First-principles data

According to SevenNet-0 (machine-learned potential), the (11-20) surface of PbVAsO6 (P312) (7.5-Å-thick slab) has a γ_surf of 0.46 J/m².
At the M06-SX level, the Pb_Ag defect in BeAg2SnTe4 (I-42m) (site fraction 1/8) (remark: doubtful: the average over energy may be far from the value at the Fermi level itself, and can even change the other way) shows a N(E) within ~0.4 eV of EF of 0.121 states/eV per atom.
At the DFT (PBEsol) level, MnRu5 (P2/m) shows a N(E) within ~0.4 eV of EF of 1.113 states/eV per atom, a spin polarization near the Fermi level of 1.12 % and a maximum site-projected spin moment of 1.618 Bohr magnetons.
According to DFT (r2SCAN), the C_Se defect in zinc-blende cadmium selenide (site fraction 1/16) has a cell parameter a of 6.070 Å, an average of the 4 shortest interatomic distances from the doping site of 2.251 Å and a volume change per atom of -3.101 %.
At the DFT (r2SCAN) level, the H_N defect in Hf2ZrCN2 (C2/m) (site fraction 1/10) shows a N(E) within ~0.4 eV of EF of 0.270 states/eV per atom.
According to hybrid DFT (HSE06), the (11-20) surface of Sr2FeAuO6 (R-3) (5.6 Å film) (remark: not the ground state) has a net spin moment of 0.30 Bohr magnetons per atom.
According to MACE-MPA-0 (machine-learned potential), the (10-11) surface of Nb7Fe6 (R-3m) (12.6-Å-thick slab) has a γ_surf of 2.39 J/m².
At the r2SCAN+rVV10 level, the (100) surface of Y2AuSi2 (P4/mbm) (10.2 Å film) (remark: doubtful: it includes the strain energy of another functional's geometry) shows a γ_surf of 1.53 J/m².
According to HSEsol, an atomically thin sheet of MnSn2O2Cl2 (C2/m) (1-layer) (remark: not the ground state) has an ionisation energy of 6.31 eV.
According to HSE06+D3, an atomically thin sheet of Sn3PtS8 (P2/m) (thickness of 2 layers) has a conduction band minimum below the vacuum level of 4.48 eV.
At the DFT-LDA level, an atomically thin sheet of InSiS3 (P-31m) (thickness of 2 layers) shows an ionisation energy of 6.30 eV.
According to DFT (r2SCAN), RaMnSbF (P4/nmm) (remark: not the ground state) has a N(E) within ~0.2 eV of EF of 0.233 states/eV per atom, a spin polarization near the Fermi level of -51.03 % and a maximum site-projected spin moment of 4.532 Bohr magnetons.